We ran RPBE//r2SCAN+rVV10 on the reaction SiH2Br2(g) → SiH2Br* + Br* (dissociative adsorption) at the two atoms of one dimer (bare Si and bare Si) on otherwise passivated Si(001)-(2×1):Cl surface (simulation box cross-sectional area: 2.36 nm2) (remark: r2SCAN+rVV10 missed its lab check on barriers) and found that its transition-state energy above the adsorbed reactants is 0.11 eV, its transition-state energy relative to the separated reactants is 0.11 eV and its reverse barrier is 1.35 eV.

We ran rev-vdW-DF2//r2SCAN+rVV10 on the reaction OH* + aniline → NHPh* + H2O on amorphous Al2O3 with 7.2 OH per nm² (1.11 nm² cell) (remark: r2SCAN+rVV10 missed its lab check on barriers; one patch of a glass that a learned potential made; the slab has a lower form) and found that its ΔE‡ (from the adsorbed state) is 1.55 eV and its transition-state energy relative to the separated reactants is 0.23 eV.

We ran ωB97M-V//r2SCAN+rVV10 on the reaction Ge2H6(g) + H* → GeH3* + GeH4(g) (exchange with a surface group; the molecule's Ge atom gives one of its own H atoms to the leaving group, and takes the surface's) at a surface Ge atom next to Si on Si(001)-2x1:H (slab model with a 2.36 nm² lateral cell) (remark: not checked against measurements) and found that its transition-state energy relative to the adsorbed state is 1.82 eV, its transition-state energy relative to the separated reactants is 1.33 eV, its energy barrier of the reverse surface reaction, from adsorbed products is 1.91 eV and its overall energy barrier including desorption (largest rise from any state to a later one) is 1.82 eV.

When the etch step *Hf + *OH + HF(g) → *Hf-F + H2O(g) (HF turning OH into H2O) on OH-covered amorphous HfO2 (6.7 nm⁻²) (periodic surface cell, 1.19 nm² in area) is calculated with rev-vdW-DF2//r2SCAN+rVV10 (remark: not checked against measurements; one patch of a glass that a learned potential made; other bonds change too), the forward activation barrier from an intermediate state is 0.23 eV, the transition-state energy relative to the separated reactants is -0.75 eV and the transition-state energy relative to the adsorbed products is 0.62 eV.